First-principles data

MgZnSn2O6 (R3)
functional: LDA
remark: doubtful: it includes the strain energy of another functional's geometry
alloy formation enthalpy from the R-3 parent compounds ZnSnO3 and MgSnO3: -1.438 meV/atom